1. a-InGaZnO4 model prepared by cooling at 3 K/ps, O atom (bonded to 2 In, 1 Ga and 1 Zn; 3.03 Å from the defect) at an O vacancy holding one H (charge -1; as H on metal; the missing O was bonded to 1 In, 1 Ga and 2 Zn; nearest metals Ga at 1.7 Å, Zn at 1.9 Å, In at 2.4 Å, Zn at 2.5 Å and Ga at 3.5 Å): LAK on r²SCAN geometries (remark: such values missed their lab check; a learned potential made the glass; it may ionize in a larger cell; metals trap two of the electrons, and in HSE06 such forms are almost never as stable as charge +1) NQCC C_Q for ¹⁷O -1.95 MHz